Computed values

[DFT (PBEsol)] CdZnGe2As4 (I-4): computed electronic gap between occupied and empty levels = 0.000 eV
[DFT (r2SCAN)] Hg2Zn2Se3Te (R3m): computed electronic gap between occupied and empty levels = 0.000 eV
[SCAN+rVV10] stannite Cu2CdGeSe4 (I-42m): computed electronic gap between occupied and empty levels = 0.016 eV
[hybrid DFT (HSE06)] SrCu2B2O6 (I4/mcm) (remark: not the ground state): computed electronic gap between occupied and empty levels = 3.356 eV, largest on-site spin moment = 0.735 μB
[hybrid DFT (HSE06)] HfTaS2Se2, Sb(Hf) defect in a sheet, 1 in 6 (remark: doubtful: a missing or small moment may come from starting with too little spin, or none): computed electronic gap between occupied and empty levels = 0.000 eV
[SOGGA11-X] chalcopyrite CuInS2 (I-42d), Ta substituting for In, 1 in 8: computed electronic gap between occupied and empty levels = 2.013 eV, total spin magnetic moment of the cell = 2 μB, largest on-site spin moment = 1.283 μB
[DFT (PBEsol)] InAlPAs (Pmm2), As(Al)[0] defect (next to 4 As), 32-atom cell: computed electronic gap between occupied and empty levels = 0.099 eV
[SCAN] In4P2AsSb (Cm), Ge(P) defect (site 3 of 4), 1 in 8: computed electronic gap between occupied and empty levels = 0.000 eV
[hybrid DFT (HSE06)] Ga8PAs4Sb3 (R3m), Vac(Ga)[0] defect (site 7 of 8), 48-atom cell (remark: doubtful: a hybrid seldom loses a moment, so this one has probably kept a false state from its start): computed electronic gap between occupied and empty levels = 0.000 eV, total spin magnetic moment of the cell = 0.000 μB, largest on-site spin moment = 0.306 μB
[AM05] Sc5AlN6 (P-3m1), Hf substituting for Sc (site 3 of 3), 1 in 20: computed electronic gap between occupied and empty levels = 0.000 eV
[DFT (PBEsol)] L12 Pd3Sn (Pm-3m), Lu substituting for Sn, 25% Lu: computed electronic gap between occupied and empty levels = 0.000 eV
[DFT (r2SCAN)] AcCuTeO6 (P312), neutral O vacancy, 27-atom cell (remark: doubtful: two programs disagree under PBEsol): computed electronic gap between occupied and empty levels = 0.481 eV
[HISS] CsK2Br3 (P-3m1), S(Br) defect (next to 6 K), 1 in 12: computed electronic gap between occupied and empty levels = 2.795 eV, total spin magnetic moment of the cell = 1 μB, largest on-site spin moment = 0.874 μB
[DFT (PBEsol)] rhombohedral Al4C3, Te(Al) defect (site 1 of 2), 1 in 16: computed electronic gap between occupied and empty levels = 0.000 eV
[r2SCAN+rVV10] anti-bixbyite Mg3N2, Fe(Mg) defect, 1 in 24: computed electronic gap between occupied and empty levels = 0.508 eV
[DFT (LDA)] tetragonal InTe, I(Te) defect, 1 in 16: computed electronic gap between occupied and empty levels = 0.000 eV
[hybrid DFT (HSE06)] Rb2PdCl3I (Amm2), Vac(Cl)[0] defect (site 1 of 2), 28-atom cell: computed electronic gap between occupied and empty levels = 1.489 eV, total spin magnetic moment of the cell = 1 μB, largest on-site spin moment = 0.632 μB
[DFT (LDA)] Zn4NiP7 (P1), middle pair: computed electronic gap between occupied and empty levels = 0.153 eV
[rVV10] orthorhombic HgO, As(O) defect, 1 in 16: computed electronic gap between occupied and empty levels = 0.207 eV
[DFT (PBEsol)] Lu2MnSe4 (I41/amd), Ti(Lu) defect, 1 in 8 (remark: doubtful): computed electronic gap between occupied and empty levels = 0.000 eV
[rVV10] Sn3Pt2S8Se2 (P3m1), P(S) defect (site 5 of 8), 1 in 24: computed electronic gap between occupied and empty levels = 0.000 eV
[hybrid DFT (HSE06)] Ruddlesden–Popper Sr3Ti2O7 (I4/mmm), Lu substituting for Sr (12-fold site), 1 in 6: computed electronic gap between occupied and empty levels = 0.000 eV
[DFT (PBEsol)] MgTl2SnTe4 (I-42m), Sb(Sn) defect, 1 in 4: computed electronic gap between occupied and empty levels = 0.000 eV
[DFT (LDA)] Cs2Sb (Pnma), Vac(Sb)[0] defect (11-fold site), 48-atom cell: computed electronic gap between occupied and empty levels = 0.000 eV